Simulation summary

oxygen interstitial close to the amorphous ZrO₂/amorphous SiO₂ interface (0.8 Å into the amorphous ZrO2 from interface 1, bonded to 2 O at charge +2, bonded to 3 Zr at charge -2) was studied in HISS (remark: one site in one model; a metastable level in HSE06; the defect moves or rebonds away from this site; not converged with the cell's size; its depth differs with its charge; the same calculation in HSE06 missed its lab check), where its ε(0/-1) − E_VBM, a-ZrO₂ equals 2.83 eV and its ε(-1/-2) − E_VBM, a-ZrO₂ equals 1.63 eV.
oxygen vacancy near the a-ZrO₂/a-Al₂O₃ interface (5.4 Å into the amorphous ZrO2 from interface 1) was studied in r²SCAN (remark: one site in one model; the glass itself may hold the carrier; a lower structure may be missing; the same calculation in HSE06 missed its lab check), where its ε(+2/0) − E_VBM, a-ZrO₂ equals 3.33 eV.